Simulation summary

Q: What does DFT (PBEsol) give for Bi<sub>2</sub>WO<sub>6</sub> (No. 12) (-3% biaxial strain in the (100) plane, other dimensions held)?
A: The mean electron effective mass is 1.51 m_e.

Task: estimate the hybrid DFT (HSE06) result for CsMg<sub>2</sub>Cd<sub>2</sub>As<sub>3</sub> (No. 47).
Answer: transverse speed of sound in a polycrystal 1.897 km/s and elastic Debye temperature 207.4 K

Q: What does PET-OMat-S (machine-learned potential) give for Ru<sub>8</sub>Cu (No. 139) (remark: without LO-TO splitting)?
A: The highest zone-center phonon frequency is 233 cm-1.

Q: What does SOGGA11 give for Ta<sub>4</sub>RhSn (No. 97)?
A: The density of states within about 0.2 eV of the Fermi level is 0.870 states/eV per atom.

Q: What does hybrid DFT (HSE06) give for YPo (Fm-3m)?
A: The density of states within about 0.2 eV of the Fermi level is 0.548 states/eV per atom and the mean Fermi velocity is 8.422 10⁵ m/s.

Q: What does HSE12s give for K3Tl3H4F2 (C2) (remark: doubtful: the gap is so narrow that the bands may be inverted)?
A: The hole mass (harmonic mean over directions) is 0.279 m_e.

Task: estimate the DFT (PBEsol) result for W4NbMo5 (P4/mmm) (on the lattice of Ta4NbMo5) (remark: doubtful).
Answer: density of states within about 0.2 eV of the Fermi level 0.610 states/eV per atom

Q: What does WC give for Ca2HfTiO6 (I4/m) (remark: doubtful)?
A: The mean electron effective mass is 0.98 m_e.

Q: What does hybrid DFT (HSE06) give for NiAuCo3In (P-6m2) (remark: doubtful: it includes the strain energy of another functional's geometry)?
A: The formation energy is 0.0 eV/atom.

Q: What does PBEsol+DMFT give for Pd3Se4 (C2/m)?
A: The largest lasting moment of a d shell in the paramagnet is 0.046 μB, the largest instantaneous moment of a d shell is 0.934 μB and the mass enhancement of the quasiparticles is 1.057.

Q: What does DFT (r2SCAN) give for Mg<sub>2</sub>AsBiO<sub>6</sub> (No. 146)?
A: The elastic constant C13 is 88.95 GPa, the elastic constant C33 is 211.2 GPa, the elastic constant C44 is 67.47 GPa, the Poisson's ratio (Hill average) is 0.293, the longitudinal speed of sound in a polycrystal is 6.184 km/s and the transverse speed of sound in a polycrystal is 3.345 km/s.

Q: What does DFT (r2SCAN) give for Ag2V2TiSe6 (P-31m) (remark: doubtful: it includes the strain energy of another functional's geometry)?
A: The formation energy is -0.8 eV/atom.